Calculated properties

formula  case  theory  remark  σ_ion (total, electron impact, 70 eV) [Å²]  σ_ion (total, electron impact, 100 eV) [Å²]  σ_ion (total, electron impact, 200 eV) [Å²]  σ_ion (total, electron impact, 500 eV) [Å²]  σ_ion (total, electron impact, 1000 eV) [Å²]
gaseous HfH(iPr)3  name: hydridotriisopropylhafnium  binary-encounter-Bethe (BEB) theory on G0W0 levels//ωB97X-D3(BJ)  not checked against measurements  33.7  32.3  25.1  14.5  8.70